{"formula": "amorphous HfF4", "case": "reaction Hf* + 4 F* + 2 PMe3(g) → Hf vacancy + HfF4(PMe3)2(g) at a top Hf atom (originally bonded to 6 F), 1.39 nm² cell", "xc": "r²SCAN+rVV10", "remark": "not checked against measurements; one site of one small amorphous model", "overall reaction energy per atom removed [eV]": 1.22}
{"formula": "(100) face of β-ZrF4", "case": "reaction Zr* + 4 F* + 4 HI(g) → Zr vacancy + ZrI4(g) + 4 HF(g) at a top Zr atom (originally bonded to 6 F), in-plane supercell area: 1.54 nm2", "xc": "ωB97M-V//r²SCAN+rVV10", "remark": "r2SCAN+rVV10 missed its lab check on which materials etch", "overall reaction energy per atom removed [eV]": 4.87}